Rb2PdTeSe [Imm2] | r2SCAN | density: 4.923 g/cm³ | mean distance to the nearest neighbour: 2.962 Å | lattice constant a: 3.926 Å | lattice constant b: 10.50 Å | lattice constant c: 7.921 Å | mean distance from the Te site to its 2 nearest neighbours: 2.638 Å
Ca2CdBr6 [C2/m] | r²SCAN+D3(BJ) | hole mass (harmonic mean over directions): 0.994 m_e | highest zone-centre vibration of the computed cell: 242.1 cm⁻¹